In2O3 (cubic, Ia-3) with a substitutional Mo content of 9.5×10²⁰/cm³ (3.12% of In lattice sites), periodic array of neutral dopants, site beside 6 O, at the undoped r2SCAN lattice, second-lowest competing form, site symmetry -3 by r2SCAN (remark: not checked against measurements) => energy relative to the preferred form with site symmetry -3 1.25 eV, mean nearest-neighbor distance of Mo 2.039 Å, displacement of Mo from the lattice site 0.00 Å